- Al4AsP3 [Pm, #6]: PET-OMAD-S (machine-learned potential) bulk modulus 71 GPa